Calculated properties

Task: estimate the DFT-HSE06 result for Va_C⁰ in dititanium carbide (P-3m1) (27-atom host supercell).
Answer: density of states within about 0.4 eV of the Fermi energy 0.569 states/eV per atom

Task: estimate the N12 result for Nb substituting for Sc in Sc2Ir6B (Fm-3m) (1 in 8).
Answer: density of states within about 0.4 eV of the Fermi energy 0.434 states/eV per atom